DFT results

r²SCAN gives the (100) FeB-type zirconium monogermanide surface (Zr-terminated, with Ge beneath) a scalar surface stress ½ Tr f (positive if tensile) of -0.1 N/m.
HSE06 gives the (001) surface of Ca2FeN2 (C2/m) (ending in Fe over N, from the bulk band edges) an EA of 2.03 eV.
r²SCAN gives the (001) facet of LaAu intermetallic (Cmcm, no. 63) (LaAu-terminated, with LaAu beneath) a surface formation energy of 0.98 J m-2.
r²SCAN predicts that the (10-11) facet of gallium aluminum oxide GaAlO3 (R32, no. 155) (O-terminated, with Ga, O and Ga beneath, from the bulk band edges) has a valence band maximum below the vacuum level of 8.41 eV.